Calculated properties

monoclinic GaAlSe3 (No. 9)
functional: r2SCAN+rVV10
formation energy: -0.84 eV/atom

monoclinic Cd3Ga2Si2As2P2S4 (No. 3), gap: HSE06, wavelength: 532, thickness: 500
functional: r2SCAN with independent particles and HSE06's gap, at long wavelengths
zero-frequency IPA refractive index n(0): 2.69
static birefringence Δn (IPA): 0.060

monoclinic Cu2HfTe3 (No. 9)
functional: HSE06
theoretical energy gap: 1.37 eV

rhombohedral TlCu3In6GeTe13 (No. 146), (11-20) facet
functional: r2SCAN+rVV10
remark: may be polar
γ_surf: 0.44 J m⁻²

tetragonal Mg2Al3Si5 (No. 123), (101) facet
functional: r²SCAN
γ_surf: 0.69 J m⁻²

Th4Fe3H22 (P-43m)
functional: r²SCAN
density: 6.77 g/cm^3
cohesive energy Ec: 3.44 eV/atom

monoclinic TeSeO4 (No. 5)
functional: HSE06
formation energy: -0.73 eV/atom

AlN (F-43m), temperature: 300, grain: 20
functional: Boltzmann equation in r2SCAN
κl,avg (300 K, phonon BTE, r2SCAN): 312.65 W/m·K
worst-direction phonon thermal conductivity kph at 300 K (Boltzmann transport, r2SCAN): 312.65 W/m·K
max-to-min anisotropy ratio of the phonon thermal conductivity at 300 K from r²SCAN BTE calculations: 1.00
average phonon linewidth-to-frequency ratio at 300 K from the Boltzmann transport equation with r2SCAN: 0.20 %
off-diagonal share of the lattice thermal conductivity at 300 K from r2SCAN Boltzmann transport: 1.00 %
average lattice thermal conductivity at 300 K for a grain size of 20 nm (r2SCAN): 41.3 W/m·K
experiment: AlN (phase not stated): thermal conductivity = 180 W/(m K) (ceramic, sintered with 8% Y2O3, yttrium aluminate second phase)

Ga2SiO5 (P-1), temperature: 300
functional: r²SCAN
lattice thermal conductivity along the most conductive direction at 300 K (BTE, r2SCAN): 9.30 W/m·K
direction-averaged phonon thermal conductivity of the isotopically pure crystal at 300 K from the Boltzmann transport equation with r2SCAN: 8.06 W/m·K
four-phonon scattering rate of heat-carrying phonons normalized to their total rate at 300 K (Boltzmann equation, r2SCAN functional): 4.4 %
phonon mean free path at which the normalized cumulative κL reaches 0.5 (BTE with r2SCAN, T = 300 K): 88.9 nm
aa component of the lattice thermal conductivity tensor at 300 K (BTE with r2SCAN force constants): 7.41 W/m·K
κ_lat,b (300 K, BTE, r2SCAN): 8.45 W/m·K

trigonal Mg6Ti3O5N4 (No. 164)
functional: r²SCAN
density: 4.15 g/cm^3
energy relative to the most stable decomposition products: 6 meV/atom
cohesive energy Ec: 5.64 eV/atom
electronic density of states at the Fermi level N(EF): 0.14 per eV per atom

trigonal Li5Ga2Al2 (No. 164), (01-13) facet
functional: GGA-PBEsol
workfunction: 4.01 eV

PF3 (Pna21)
functional: r2SCAN+rVV10
magnetic moment per atom: 0.00 Bohr magnetons per atom

orthorhombic CdO2 (No. 58)
functional: r²SCAN
formation energy: -0.65 eV/atom

rhombohedral SrThAsP (No. 160), temperature: 300, grain: 50
functional: r2SCAN+rVV10
lattice thermal conductivity along the most conductive direction at 300 K (BTE, r2SCAN): 8.71 W/m·K
direction-averaged phonon thermal conductivity of the isotopically pure crystal at 300 K from the Boltzmann transport equation with r2SCAN: 7.67 W/m·K
four-phonon scattering rate of heat-carrying phonons normalized to their total rate at 300 K (Boltzmann equation, r2SCAN functional): 5.4 %
phonon mean free path at which the normalized cumulative κL reaches 0.5 (BTE with r2SCAN, T = 300 K): 46.7 nm
aa component of the lattice thermal conductivity tensor at 300 K (BTE with r2SCAN force constants): 8.71 W/m·K
κ_lat,b (300 K, BTE, r2SCAN): 8.71 W/m·K

YZnGa2 (Cmcm)
functional: r²SCAN
V/N: 19.0 Å³/atom

hexagonal Ti3BeB5 (No. 189)
functional: phonons alone in r2SCAN, at 300 K
r2SCAN electron mean free path at 300 K: 19.2 nm